Crystal & System & Functional & Remark & ¹⁷O quadrupole coupling constant (C_Q) [MHz] \\
\hline
amorphous InGaZnO4 with a low mass density of 5.53 g cm⁻³ & O atom (bonded to 1 Ga and 3 Zn; 3.80 Å from the defect) at interstitial H (charge +1; as a hydroxyl; nearest metals Zn at 2.5 Å, Ga at 2.5 Å, Zn at 2.5 Å, Ga at 2.7 Å and Zn at 3.0 Å) & HSE06 on r²SCAN geometries & such values missed their lab check; a learned potential made the glass & -3.54 \\